Calculated properties

- gallium aluminum phosphide (Ga3AlP4) in P-43m, no. 215, Pd_Al, an ordered alloy: DD-RSH-CAM nearest-neighbour Pd–P distance, charge state -3 2.32 Å, Pd off-site displacement, q = -3 0.01 Å
- gallium mononitride, v_Ga-Sc_Ga complex, charge 0, spin 3/2, about Cs symmetry, nucleus: Sc with 4 N at 1.99 to 2.11 Å, part of the defect, 4.63 Å from the atom with the most spin: HSE06 Voronoi spin population of the atom -0.004 electrons, p-orbital spin population in the atom's PAW sphere 0.001 electrons, d contribution to the site's PAW-sphere spin magnetisation -0.003 electrons
- rutile tin(IV) oxide in P42/mnm, no. 136, Zn_Sn-Ta_Sn complex, charge 0, spin 1/2, about Cs symmetry, nucleus: Sn with 6 O at 2.05 to 2.08 Å, 4.8 Å from the atom with the most spin, mean of 2 alike: DD-PBE0 on HSE06 geometries (remark: the isotropic part lacks core polarization) isotropic ¹¹⁹Sn hyperfine coupling constant A_iso 12.2 MHz, axial component b of the tin-119 hyperfine tensor (A∥ = A_iso + 2b) -0.82 MHz
- aluminium nitride, Ca_Al-B_Al complex, charge 0, spin 1/2, about Cs symmetry, nucleus: Ca with 4 N at 2.19 to 2.26 Å, part of the defect, 3.0 Å from the atom with the most spin: HSE06 ⁴³Ca quadrupolar coupling constant CQ -1.81 MHz, quadrupolar asymmetry parameter ηQ 0.12, Voronoi spin population of the atom 0.001 electrons
- an O vacancy with added F near the interface of Al-doped HfO2/SiO2 on Si(001), 0.5 Å into the amorphous SiO2 from interface 2, the first interface of SiO2 with HfO2: HSE06 (remark: one site in one model; this method missed its lab check) Fermi contact coupling of 29Si at the atom carrying the most spin, charge state 0 -1269.6 MHz
- adsorbed Si3H8 on Si-terminated TaSi2(10-12) carrying 7.9 pre-adsorbed Cl per nm², 1.53 nm² cell: r2SCAN+rVV10//rev-vdW-DF2 (remark: the same calculation in rev-vdW-DF2 missed its lab check on clean surfaces; the surface itself rearranges; the layer rearranges into a lower form than its reference; an adsorbed state may be short-lived; it may split as it lands; may include a further rebuilding of the surface) adsorption energy, with more negative values meaning stronger binding -0.40 eV
- In-Zn-O in the amorphous phase (In:Zn at. ratio 1:1), Zn atom (bonded to 4 O; 3.69 Å from the defect) at interstitial H (charge -1; as H on metal; nearest metals Zn at 1.7 Å, Zn at 1.8 Å, Zn at 2.8 Å, Zn at 3.1 Å and In at 3.5 Å): LAK on r2SCAN geometries (remark: such values missed their lab check; a learned potential made the glass; usually not the lowest form at this charge) ⁶⁷Zn quadrupolar coupling constant C_Q 21.8 MHz
- polar orthorhombic (Pca21) HfO2 with Si on 6.25% of the cation sites and Sn on 6.25% of the cation sites, stress-free, one quasi-random Hf28Si2Sn2O64 cell, single domain, axis 1 the long one and 3 along the polarization as counted from fluorite: LDA (remark: not checked against measurements; the polar phase is strongly distorted; uncertain, as one strain is very soft) piezoelectric tensor component d33 -6.2 pm/V, piezoelectric tensor component d31 -9.6 pm/V, piezoelectric tensor component d32 2.2 pm/V, piezoelectric tensor component d15 -13.7 pm/V, piezoelectric tensor component d24 13.8 pm/V
- pristine (110) face of NiAl, ordered monolayer of the phosphonic acid C4H11O3P (R-PO(OH)2 → RPO3* + H2, R = butyl), 4.33 molecules per nm², 1 per cell: r2SCAN+rVV10 on rev-vdW-DF2 geometries (remark: not checked against measurements) reaction energy per molecule relative to the uncoated surface and gas-phase molecules (negative = favorable) -2.45 eV, work function of the bare surface 4.90 eV
- the reaction SiH3Cl* → SiH3* + Cl* on Ni/Si-terminated NiSi(111) precovered with 1.3 iPr-amd per nm², 1.54 nm² cell, iPr-amd: N,N'-diisopropylacetamidinate: optB88-vdW//rev-vdW-DF2 (remark: the same calculation in rev-vdW-DF2 missed its lab check on clean surfaces' barriers; an adsorbed state may be short-lived; only an estimate, as no saddle converged) activation barrier relative to the adsorbed reactant 0.39 eV
- amorphous Ga-Zn oxide (Ga:Zn = 2:1), Ga atom (bonded to 4 O; 3.79 Å from the defect) at an O vacancy (charge 0; the missing O was bonded to 3 Ga; nearest metals Ga at 1.5 Å, Ga at 1.9 Å, Ga at 2.2 Å, Ga at 3.1 Å and Zn at 3.4 Å): HSE06 on r2SCAN geometries (remark: such values missed their lab check; a learned potential made the glass; includes a lasting rearrangement of the glass) ⁷¹Ga quadrupole coupling constant (C_Q) 7.7 MHz
- cubic scandium sesquioxide in Ia-3, no. 206, Zr_Sc, charge +1, on the Sc site with 6 O at 2.08 to 2.16 Å, atom: O with 1 Zr at 2.08 Å and 3 Sc at 2.12 to 2.20 Å, 2.1 Å from the defect: r2SCAN QTAIM atomic charge of O in the ground state -1.37 e, Bader charge difference Δq of O (defective minus pristine crystal) 0.01 e
- alpha-quartz germanium(IV) oxide, H_i-H_i complex, charge 0, C2 symmetry, atom: the other of the defect's two H, with 1 H as neighbours: r2SCAN Einstein frequency along the stiffest axis (all other atoms fixed) 3166 cm-1, Einstein-oscillator wavenumber ν̃_E for one atom vibrating along its second-stiffest axis in an otherwise rigid lattice 735 cm-1, single-atom vibrational frequency in the softest direction with all other atoms frozen 528 cm-1
- bare amorphous HfO2, etch step CH3F(g) → CH3 (on 1 O) + F (on 1 Hf), with the surface's O-Hf formed, and Hf-O parted (CH3F breaking its C-F bond), 1.19 nm² cell: ωB97M-V//r2SCAN+rVV10 (remark: not checked against measurements; one patch of a glass that a learned potential made) adsorption energy before reaction (negative if bound) -1.08 eV, reaction energy with the separated reactants as the zero of energy -1.96 eV
- HfZrO4 in Pc, N on O's site, on the O site with 2 Hf + 1 Zr neighbours at a mean 2.11 Å, net spin 1 μB at charge +2 and 0 μB at charge +1, in a metastable form at charge +1: HISS (remark: such values missed their lab check) vertical optical emission energy, conduction band to defect, charge +2 before capture 2.40 eV, E_opt (vertical), electron photoionization to the conduction band from charge +1 5.05 eV
- In-Ga-O in the amorphous phase (In:Ga at. ratio 1:5), O atom (bonded to 4 Ga; 2.95 Å from the defect) at interstitial H (charge -1; as H on metal; nearest metals Ga at 1.6 Å, Ga at 1.7 Å, Ga at 2.7 Å, Ga at 3.1 Å and Ga at 3.1 Å): r2SCAN (remark: not checked against measurements; a learned potential made the glass; usually not the lowest form at this charge; without the cell's charged background, about 0.2 eV higher per unit of positive charge; with the core hole its sign may differ) O 1s binding energy shift in the initial-state approximation, relative to the O mean in the pristine film -0.24 eV, initial-state O 1s core-level binding energy shift relative to the same atom in the defect-free structure -0.21 eV
- Bi interstitial in hydrogenated amorphous silicon nitride (a-SiN:H, 20 at.% H), charge 0, mean over cells' lowest sites: HSE06 on r2SCAN geometries (remark: not checked against measurements; the glass is a bond-switching model) E_sol (ref. free Bi atom) -0.07 eV
- glassy SiO_x at x = 1.5 (Si44O66 structural model), one Ar atom, at one cell's lowest site, centred 3.08 Å from the nearest atom of the undisturbed glass, closest contact Ar to O 3.14 Å, at rest: r2SCAN+rVV10 (remark: the glass is a bond-switching model) highest harmonic vibrational wavenumber of the guest in the rigid glass 90 cm-1, 2nd highest harmonic frequency of the guest (host atoms fixed) 70 cm-1, ω_harm of the guest (3rd highest mode, fixed host) 60 cm-1
- amorphous In-Ga-Zn-O (In:Ga:Zn = 2:1:3), O atom (bonded to 1 In, 2 Ga and 1 Zn at 1.90 to 2.32 Å), defect-free, quenched sample 7: r2SCAN (remark: such values missed their lab check; a learned potential made the glass) ¹⁷O NMR quadrupolar coupling parameter C_Q -1.56 MHz, ηQ 0.88
- H-covered Ge(111), reaction CH3(g) + H* → CH4(g) (abstraction by a radical) at a surface Ge atom, 1.25 nm² cell: r2SCAN+rVV10 ZPE correction to the adsorption energy of the unreacted adsorbed state 0.04 eV, zero-point correction to ΔE_rxn, from the separated reactants to the separated products 0.20 eV
- zircon (ZrSiO4), v_O-Al_Si complex, in its lowest form at each charge: HSE06 (remark: not checked against measurements) double donor level (2+/1+) above Ev 0.60 eV, dε(+2/+1)/dP, referenced to the VBM -14 meV/GPa, pressure dependence of the (+2/+1) level depth below EC, d(EC − ET)/dP 41 meV/GPa
- diamond (carbon), Cr_C, charge -1, spin 1/2, about D2d symmetry, nucleus: C with 4 C at 1.52 to 1.54 Å, 5.05 Å from the atom with the most spin, mean of 4 alike: PBEsol on HSE06 geometries A_iso(¹³C) 2.18 MHz, dipolar part of the ¹³C hyperfine interaction, (A∥ − A_iso)/2 0.14 MHz, Voronoi spin population of the atom 0.001 electrons
- amorphous InGaZnO4 (cooled at 3 K/ps), O atom (bonded to 1 In, 1 Ga and 1 Zn; 3.00 Å from the defect) at an O vacancy with one H 3.4 Å away (charge -1; as H on metal; the missing O was bonded to 2 Ga and 2 Zn; the metals nearest to the vacant site are Zn at 1.3 Å, Zn at 1.6 Å, Ga at 2.3 Å, In at 2.8 Å and Ga at 3.2 Å): r2SCAN (remark: such values missed their lab check; a learned potential made the glass; it may ionize in a larger cell; metals trap two of the electrons, and in HSE06 such forms are almost never as stable as charge +1) ¹⁷O NMR quadrupolar coupling parameter C_Q 5.30 MHz, ηQ 0.69
- suspended 6-cation-layer-thick TiO2 membrane cut parallel to the (101) plane of anatase (I41/amd), 2×1 cell, bare, doped with 1 Mg for Ti and 1 O vacancy per 39 Å² cell, dopants in the middle layers: r2SCAN+rVV10 (remark: not checked against measurements; the k-mesh can miss a band edge) depth of the valence band maximum below the higher of the two surface vacuum levels 7.78 eV, ionization energy (IE) on the side with the lower vacuum energy 7.71 eV, electron affinity (EA) at the higher-vacuum-level face 4.99 eV, electron affinity (EA) on the lower-vacuum-level side 4.93 eV, computed band gap (counting any surface states) 2.8 eV
- amorphous SiO2 with 4.1 OH per nm², etch step (*O)2SiF(OH) + HCl(g) → (*O)2SiClF + H2O(g) (HCl replacing OH), at a site where one Si atom starts bonded to F at 1.59, O at 1.59, O at 1.61, O at 1.63 Å, 1.45 nm² cell: rev-vdW-DF2//r2SCAN+rVV10 (remark: r2SCAN+rVV10 missed its lab check on barriers; one patch of a glass that a learned potential made; one site of one small amorphous model; the reference surface relaxed to a lower form; the surface is metastable, as it has a lower form) energy barrier from the adsorbed state 0.93 eV
- scandium aluminum nitride (ScAl7N8) in Cm, no. 8, Pt_Al, an ordered alloy, on the 2a site with 4 N neighbours at a mean 1.91 Å: r2SCAN with HSE06 band edges (remark: spin-orbit coupling matters here, and is left out; less sure for a partly filled d or f shell; an unsure finite-size correction; the host's gap may be too narrow) triple acceptor level (2−/3−) above Ev 4.06 eV, triple acceptor level (2−/3−) below Ec 1.28 eV
- single layer of WSe2, one impact of a neutral 25 eV Kr atom, incident along the normal, on a line that passes 0.51 Å from Se at the top and 1.48 Å from W 1.7 Å below the top, slab at 0 K, depths below the host's highest atom, negative above it: r2SCAN molecular dynamics (remark: one trajectory, not a mean) ΔE_pot(t = 478.8 fs) 13.98 eV
- Si0.5Ge0.5(100), with OH on each dimer's Si and H on its Ge, on alternate sides of the row, C atom (in C5H2F6O2; bonded to O and 2 C) of reacted hexafluoroacetylacetone (enol) (inserted into a surface Ge-Si bond), coverage 0.82 per nm²: PBEsol ΔSCF on r2SCAN+rVV10 geometries (remark: not checked against measurements; one random arrangement of the alloy; other products may be lower; less sure, as electrons probably drifted into a level that the hole pulls down) XPS chemical shift of C 1s referenced to C bound to O and 2 C in gaseous Hhfac, with bond lengths to heavy atoms of 1.31, 1.36 and 1.52 Å -3.23 eV
- bulk CuCl2 in C2/m, etch reaction CuCl2(s) + dmpe(g) → CuCl2(dmpe)(g) (dmpe = 1,2-bis(dimethylphosphino)ethane): HSE06-D3(BJ)//r2SCAN+rVV10 (remark: only r2SCAN+rVV10 has a lab check's verdict) overall reaction energy, normalised to the number of atoms removed -0.17 eV
- In-Zn-O in the amorphous phase (In:Zn at. ratio 1:2), Zn atom (neighbours O at 1.90, 1.92 and 1.96 Å; nearest metal Zn at 2.91 Å; 2.24 Å from the defect) at an O vacancy (charge +2; the missing O was bonded to 2 In and 2 Zn; nearest metals In at 2.2 Å, Zn at 2.2 Å, In at 2.3 Å, Zn at 2.8 Å and Zn at 3.4 Å): r2SCAN (remark: not checked against measurements; a learned potential made the glass; without the cell's charged background, about 0.2 eV higher per unit of positive charge; with the core hole its sign may differ) Zn 1s binding energy shift in the initial-state approximation, relative to the Zn mean in the pristine film 0.91 eV, initial-state Zn 1s core-level binding energy shift relative to the same atom in the defect-free structure 0.85 eV
- In-Ga-O in the amorphous phase (In:Ga at. ratio 3:1), O atom (bonded to 1 In and 2 Ga at 1.83 to 2.16 Å), defect-free, quenched sample 7: r2SCAN (remark: such values missed their lab check; a learned potential made the glass) ¹⁷O NMR quadrupolar coupling parameter C_Q -4.16 MHz, ηQ 0.74
- amorphous Ga-Zn oxide (Ga:Zn = 1:5), O atom (bonded to 4 Zn at 1.91 to 2.04 Å), defect-free, quenched sample 4: r2SCAN (remark: such values missed their lab check; a learned potential made the glass) ¹⁷O NMR quadrupolar coupling parameter C_Q -2.80 MHz, ηQ 0.67